DFT results

DFT-LDA predicts that a freestanding sheet of HfSnS2Se2 (P2/m, monoclinic) (1 layer) (remark: doubtful) has an electronic DOS in a window of about ±0.2 eV centered on the Fermi energy of 0.169 states/eV per atom. DFT (r2SCAN) predicts that Fe2Co5 (C2/m, monoclinic) has a calculated E_g of 0.00 eV. SevenNet-0 (machine-learned potential) predicts that SrPbTi2O6 (I-42m, tetragonal) has a formation energy per atom of -2.75 eV per atom. vdW-DF predicts that TiMoCu2(100) (Pmn2_1, orthorhombic) (8.8 Å film) has an electronic DOS in a window of about ±0.2 eV centered on the Fermi energy of 0.924 states/eV per atom.